r²SCAN+rVV10 run on free-standing (-111) slab of monoclinic (P21/c) ZrO2 with 5 cation layers, NH substituted for O on both faces, 4 per face per 44 Å² cell (remark: not checked against measurements; sensitive to the arrangement of H) finished: absolute vacuum-level difference between the two surfaces = 0.00 eV, ionisation energy change ΔIE from the bare film (bulk band-edge reference, two-face average) = -1.71 eV
optB88-vdW//rev-vdW-DF2 run on reaction NH3* + F* → NH2* + HF* on the Mo(110) surface (remark: not checked against measurements) finished: ΔE_rxn (species adsorbed separately) = 0.91 eV
TASK run on O vacancy with added H near the interface of Al2O3 on GaN(0001), GaN(0001)/a-Al2O3, Ga face, interface 1, distance 0.8 Å into a-Al2O3 (remark: one site in one model; shallow levels aren't counted; the passivant doesn't stay bonded at the defect; includes a wider rearrangement of the stack; its depth differs with its charge) finished: charge state with minimum formation energy at the GaN VBM = 3 e, lowest-energy charge state with the Fermi level at the GaN CBM = 1 e
r2SCAN run on wurtzite AlN doped with 4.17% Sb on the cation sites, fully relaxed, single Al46Sb2N48 SQS (remark: the same calculation in r2SCAN+rVV10 missed its lab check) finished: electromechanical coupling factor kt² = 2.9 %
optB88-vdW//rev-vdW-DF2 run on dissociation of adsorbed CHCHC into adsorbed C2H2 and adsorbed atomic carbon on the Si-terminated (111) surface of C54 TiSi2 (remark: the same calculation in rev-vdW-DF2 missed its lab check; the saddle has no imaginary mode on a rigid slab) finished: forward barrier Ea,fwd, referenced to the adsorbed reactant = 1.17 eV
RPBE//rev-vdW-DF2 run on CH2NH(ads) → CH2(ads) + NH(ads) on γ-TiAl(110) with Al termination (remark: not checked against measurements) finished: ΔE_rxn (species adsorbed separately) = -1.24 eV
r²SCAN ΔSCF on r²SCAN+rVV10 geometries run on hydroxyl-covered monoclinic HfO2(-111) with OH densities of 2.3 nm⁻² (terminal) and 2.3 nm⁻² (bridging), surface Hf atom (bonded to 6 O, and to N of the adsorbate; 1.6 Å below the adsorbate-free surface's top heavy atom) beside the adsorbed product of the step O-H* + SiMe2(NMe2)2 → O-SiMe2(NMe2)* + HNMe2, coverage 0.76 × 10¹⁴ cm⁻² (remark: its lab check passed, but had no case like this; the product may have lower forms; less sure for a transition metal in a compound) finished: Hf 4f7/2 chemical shift referenced to the substrate's own Hf 4f7/2 line = 0.19 eV, initial-state contribution to the substrate-referenced hafnium 4f7/2 binding-energy shift = 0.16 eV, final-state (screening) contribution to the Hf 4f7/2 binding energy shift from the substrate line = 0.03 eV
PBE0-D3(BJ)//ωB97X-D3(BJ) run on gas-phase protolysis Ir(acac)(CO)2 + N2H4 → Ir(NH2NH)(CO)2 + Hacac, Hacac: acetylacetone (enol), acac: acetylacetonate (remark: the same calculation in ωB97M-V missed its lab check on transition metals' reaction enthalpies) finished: ΔH of reaction at 298 K = 68.0 kJ mol⁻¹
harmonic transition-state theory on RPBE//rev-vdW-DF2 run on reaction NH3* + O* → NH2* + OH* on Al-terminated θ-CuAl2(001) finished: common logarithm of the rate constant of the forward reaction in s⁻¹ per site, at 200 °C and unit coverages = 2.2, common logarithm of the rate constant of the forward reaction in s⁻¹ per site, at 300 °C and unit coverages = 4.0, common logarithm of the rate constant of the forward reaction in s⁻¹ per site, at 400 °C and unit coverages = 5.2, log10 of the reverse rate constant in s⁻¹ at 300 °C, per site at unit coverages = 7.6
HSE06 run on diamond cubic silicon, interstitial Ge atom (Ge_i), charge +1, spin 1/2, about C3v symmetry, nucleus: Si with 4 Si at 2.38 to 2.40 Å and 1 Ge at 2.71 Å, 2.71 Å from the atom with the most spin (remark: this charge is never the stable one; probably depends on the cell's size; the isotropic part lacks core polarization) finished: A_iso(²⁹Si) = -126 MHz, anisotropic HF interaction constant b for ²⁹Si (defined by A∥ = a + 2b) = 1.05 MHz
HSE06 run on all-amorphous SiO2-on-InGaZnO4 stack, Zn atom (bonded to 4 O at 1.92 to 2.07 Å; 2.4 Å from the defect's centre; 6.1 Å into the amorphous InGaZnO4 from the interface) at an O vacancy with added H (charge +3; 6.3 Å into the amorphous InGaZnO4 from the interface) in a stack (remark: one small model of the interface; includes a wider rearrangement of the stack; atoms move off their sites; the passivant doesn't stay bonded at the defect) finished: q_IAO(Zn) in the ground state = 1.51 e
scalar-relativistic ωB97M-V run on free pair of neutral krypton and rhenium atoms, ΔE = E_pair − ΣE_atom, lowest electronic state identified (remark: not checked against measurements) finished: interaction energy at a separation of 0.8 Å = 568.0 eV, interaction energy at a separation of 0.9 Å = 354.3 eV, interaction energy at a separation of 1 Å = 225.6 eV
r²SCAN on HSE06 geometries run on wurtzite aluminum nitride (space group P6_3mc, #186), interstitial C atom (C_i), charge 0, spin 1, about Cs symmetry, nucleus: N with 4 Al at 1.88 to 1.92 Å, 2.9 Å from the atom with the most spin (remark: the ground state is unsure; in a test radical the isotropic part was over 25% off the all-electron value) finished: isotropic part of the nitrogen-14 hyperfine tensor = 8.51 MHz, dipolar hyperfine coupling T of ¹⁴N (A∥ = A_iso + 2T) = 1.21 MHz
ωB97M-V/SMD//B3LYP-D4 with 12 explicit outer waters run on aqueous [Co(C2H6O2)(H2O)4]²⁺, octahedral, quartet, ligand bound by 2 alcohol OH, protonated at coordinated alcohol O ×2; ligand, in any protonation state: ethylene glycol (remark: a structure keeps a stray imaginary mode) finished: sum of IAO charges on the outer-shell water molecules = 0.50 e
PBEsol on rescaled r²SCAN geometries run on zirconium (space group P6_3/mmc, #194), interstitial H atom (H_i), H at its most stable position, relative to H2 gas finished: dissolution energy neglecting zero-point vibrations = -0.57 eV, solution energy including r2SCAN zero-point energy = -0.55 eV
transition-state theory on optB88-vdW//r²SCAN+rVV10 (no better than guessing on published processes) run on bare Ru(0001) vs. a-HfO2 (6.7 OH/nm²), initial uptake of HfCl4 after the inhibitor (dimethylamino)trimethylsilane (100 Pa; a full layer wherever it stays), p_precursor = 10 Pa (remark: r2SCAN+rVV10 missed its lab check on sticking probabilities; first steps on ideal surfaces, not a film's selectivity; one patch of a glass that a learned potential made; the limits are for a further step that takes 1 s or no time; this approach missed its lab check on selectivity; uptake on HfO2 may be too high; uptake on Ru(0001) is rough) finished: lower bound on log10(r_uptake on Ru(0001) / r_uptake on HfO2) at 150 °C = -9.2, lower bound on log10(r_uptake on Ru(0001) / r_uptake on HfO2) at 250 °C = -8.1, maximum log10 ratio of uptake rates, Ru(0001) over HfO2, at 150 °C (upper bound) = -6.4, maximum log10 ratio of uptake rates, Ru(0001) over HfO2, at 250 °C (upper bound) = -4.8
HSE06 run on IGZO (space group P2/m, #10), Ga interstitial (Ga_i), Ga and Zn ordered in rows, charge +2, spin 1/2, about Cs symmetry, nucleus: O with 2 Ga at 1.93 to 2.03 Å and 2 In at 2.27 Å, 3.07 Å from the atom with the most spin (remark: this charge is never the stable one) finished: principal component of A(¹⁷O) with the smallest absolute value = -70.9 MHz, principal component of A(¹⁷O) with the second-largest magnitude = -71.0 MHz, principal component of A(¹⁷O) with the largest absolute value = -103 MHz, core-polarization contribution to the ¹⁷O isotropic hyperfine coupling constant = 7.37 MHz
transition-state theory on optB88-vdW//r²SCAN+rVV10 run on amorphous Si3N4 with 4.3 NH2 and 4.3 NH per nm², tetrakis(dimethylamido)molybdenum adsorbed on a full inhibitor layer of acetylacetone (enol) (bound by Hacac + NH2* → C5H7O2* + NH3; 3.4 per nm²), less one molecule per cell,, 1.16 nm² cell, gas at 10 Pa (remark: not checked against measurements; one patch of a glass that a learned potential made; the slab has a lower form; with estimated vibrations) finished: log10 θeq of the intact molecule at 250 °C, neglecting reactions = -3.8
detailed balance with unit sticking on r²SCAN+rVV10//rev-vdW-DF2 run on CH3NCCH2 adsorbed on Ru/Si-terminated CsCl-type RuSi(110) (remark: the same calculation in rev-vdW-DF2 missed its lab check on binding energies) finished: log₁₀ of the desorption rate coefficient in s⁻¹ at 200 °C = -2.1, log₁₀ of the desorption rate coefficient in s⁻¹ at 300 °C = 1.6, log₁₀ of the desorption rate coefficient in s⁻¹ at 400 °C = 4.2
HSE06 on r²SCAN geometries run on amorphous In-Ga-Zn-O (In:Ga:Zn = 3:1:2), O atom (bonded to 2 In and 1 Zn at 1.93 to 2.26 Å), sample 5, generated by quenching, no defect introduced (remark: such values missed their lab check; a learned potential made the glass; the sign means little, as η is near 1) finished: C_Q (e²qQ/h) of ¹⁷O = -3.26 MHz
transition-state theory on ωB97M-V//r²SCAN+rVV10 with a CCSD(T) cluster correction run on otherwise H-covered Si(001)-2×1, reaction CH3* + H* → CH4(g) (recombinative desorption) at the two atoms of one dimer (Si-CH3 and Ge-H), 2.36 nm² cell (remark: r2SCAN+rVV10 missed its lab check on barriers; a higher saddle may lie on the way; other bonds change too; the surface rearranged as it relaxed) finished: base-10 logarithm of the barrier-crossing rate constant in s⁻¹ at 400 °C = -7.3, base-10 logarithm of the barrier-crossing rate constant in s⁻¹ at 600 °C = -2.5, base-10 logarithm of the barrier-crossing rate constant in s⁻¹ at 800 °C = 0.5, base-10 logarithm of the barrier-crossing rate constant in s⁻¹ at 1000 °C = 2.5
harmonic transition-state theory on optB88-vdW//rev-vdW-DF2 run on dissociation of adsorbed CH3CH2C into CH3CHC* and H* on Si-terminated NiSi2(111) (remark: the same calculation in rev-vdW-DF2 missed its lab check on barriers) finished: log10(k1/s⁻¹), forward step, T = 200 °C = 5.5, log10(k1/s⁻¹), forward step, T = 300 °C = 6.8, log10(k1/s⁻¹), forward step, T = 400 °C = 7.8, log10 of the reverse rate constant in s⁻¹ at 300 °C, per site at unit coverages = 5.8
r²SCAN+rVV10 run on α-cristobalite SiO2(101) slab terminated by 4.9 single Si–OH groups per nm² of surface, etch step (*O)3ZrF + HCl(g) → (*O)2ZrClF···*OH (HCl adding across the Zr-O back bond; Zr in place of the reacting Si atom), simulation box with 1.63 nm² in-plane area finished: change in outward dipole moment per cell from the initial surface to the adsorbed products = -0.30 e Å
ωB97M-V/SMD//B3LYP-D4 with no outer waters run on monocation [La(OH)2(H2O)5]⁺ in water solution, distorted pentagonal bipyramidal, singlet finished: energy of the highest occupied molecular orbital = -10.076 eV, lowest unoccupied molecular orbital (LUMO) energy (state may be diffuse) = 0.329 eV, ΔG_solv (implicit solvent) = -486.4 kJ mol⁻¹, dipole moment about the center of mass = 18.87 D